DFT results

- In7P3As3Sb [Imm2], P-site Te (site 2 of 3), 1 of 6 replaced: SCAN+rVV10 (remark: doubtful: it includes the strain energy of another functional's geometry) substitution energy 0.72 eV
- Ga2CuV [P4/mmm]: SOGGA density of states within about 0.4 eV of the Fermi level 0.447 states/eV per atom
- ordered PbSn3Se3.5S0.5 [Cm]: r2SCAN+rVV10 hole mass (harmonic mean over directions) 0.175 m_e, energy of mixing from PbSn3S4 and PbSn3Se4 in the Pm structure 1.924 meV/atom
- Cu3Ni6Ru4Co2 [C2/m]: HSE06 hybrid DFT (remark: doubtful) volume 12.3 Å³ per atom